Computed values

GaN/Al0.6Sr0.4O1.3 interface; r2SCAN with hybrid band edges (remark: a learned potential made the glass); hole barrier 0.998 eV
trigonal La2O3(0001)/cubic GaAs(111)B heterostructure; r2SCAN+rVV10 with HSE06 band edges; valence offset (film less substrate) -2.29 eV; conduction offset (film less substrate) 1.68 eV
Rh(111) on Li-ended LiAlO2(101) (γ-LiAlO2 structure); r2SCAN+rVV10; spacing 1.89 Å
cubic CoAl(110) on top of tetragonal ThOTe(001); r2SCAN+rVV10 with HSE06 band edges (remark: this method failed a lab check: a barrier's change between two metals on one substrate); electron barrier -0.222 eV; hole barrier 0.763 eV
orthorhombic SiS2(100)/hexagonal AlN(11-20) heterostructure; r2SCAN+rVV10 with HSE06 band edges; valence offset (film less substrate) -0.854 eV; conduction offset (film less substrate) -2.62 eV
orthorhombic MoO3(100) on a γ-Sr2GeSe4(100) substrate; r2SCAN+rVV10; work of separation 0.593 J/m²; shortest distance across 2.52 Å; interface dipole 3.41 eV
Fm-3m Al(111) on Fd-3m Bi2Ir2O7(111); r2SCAN+rVV10; work of separation 3.01 J/m²; shortest distance across 1.78 Å; contact potential -1.74 eV
fluorite CaF2(111)/cubic CaO(100) heterostructure; r2SCAN+rVV10 with HSE06 band edges; valence offset (film less substrate) -3.83 eV; conduction offset (film less substrate) 0.352 eV
Fm-3m ZrN(100) on Fm-3m Cs2TeCl6(100); r2SCAN+rVV10 with HSE06 band edges (remark: this method failed a lab check: a barrier's change between two metals on one substrate); electron barrier 1.28 eV; hole barrier 1.91 eV
orthorhombic Ag2BaSnS4(001)/monoclinic Ta2O5(111) heterostructure; r2SCAN+rVV10 with HSE06 band edges; valence offset (film less substrate) 3.00 eV; conduction offset (film less substrate) -0.368 eV
P63/mmc ScAl3C3(10-14) on P42/mnm SnO2(110); r2SCAN+rVV10 with HSE06 band edges; valence offset (film less substrate) 3.19 eV; conduction offset (film less substrate) 1.07 eV
junction between In0.25Al0.125Ga0.625As and InAs1−xPx (x = 0.25), strained to InP (001); HSE06+SOC; electron barrier from the first layer into the second -0.248 eV; hole barrier from the first layer into the second 0.0128 eV; calculated first layer's gap 0.805 eV; calculated second layer's gap 0.570 eV
orthorhombic AlGaN2(100) [wurtzite (11-20)]/trigonal SiO2(10-10) heterostructure; r2SCAN+rVV10 with HSE06 band edges; valence offset (film less substrate) 2.78 eV; conduction offset (film less substrate) -0.695 eV
Fm-3m SnTe(111) on Pnma BaSi2O5(100); r2SCAN+rVV10; work of separation 0.601 J/m²; shortest distance across 2.64 Å; interface dipole 2.16 eV
R-3m RbNdS2(0001) on Fd-3m Ge(110); r2SCAN+rVV10; work of separation 0.269 J/m²; shortest distance across 3.59 Å; interface dipole -2.65 eV
Cu3Au(111)/Y2Si2O7(111) (thortveitite structure) interface; r2SCAN+rVV10; spacing 1.17 Å